Simulation summary

wurtzite ZnO [P63mc], Ag on Zn's site next to Al on Zn's site, charge +1, spin 1/2, about C1 symmetry, nucleus: Ag with 4 O at 2.10 to 2.40 Å, part of the defect and with the most spin; r2SCAN on HSE06 geometries (remark: transition-metal guests' couplings missed their lab check; the orbital term is left out, and may be large); isotropic ¹⁰⁷Ag hf constant 75.5 MHz; ¹⁰⁷Ag dipolar hyperfine coupling T (A_∥ = a_iso + 2T) 21.7 MHz
elemental silicon, silver on a lattice site, charge +1, spin 1, about Cs symmetry, nucleus: Ag with 4 Si at 2.47 to 2.54 Å, part of the defect, 2.49 Å from the atom with the most spin; PBEsol on HSE06 geometries (remark: transition-metal guests' couplings missed their lab check; the ground state is unsure; the orbital term is left out, and may be large); isotropic ¹⁰⁷Ag hf constant 4.98 MHz; ¹⁰⁷Ag dipolar hyperfine coupling T (A_∥ = a_iso + 2T) 6.82 MHz